First-principles data

Crystal	Space group	Case	Method	Atomic volume [Å3/atom]
orthorhombic AlGa2NP2	Imm2	-2% biaxial strain in the (001) plane	PET-OMAD-S+D3(BJ) (machine-learned potential)	15.9
orthorhombic Ni2Co2ScMg	Imm2	-	DFT (PBEsol)	12.8